First-principles data

| Formula | Functional | Remark | Reaction energy with each species adsorbed separately [eV] |
|---|---|---|---|
| CCHCHCH(O)CC* dissociation into CCHCHCHO* and C2* on Mo(321) | RPBE//rev-vdW-DF2 | not checked against measurements | -0.38 |
| the reaction Ru(CH2CHCH2)* → Ru(CH2CHCH)* + H* on Ru(0001) | optB88-vdW//rev-vdW-DF2 | this method puts whole depositions too far uphill | -0.05 |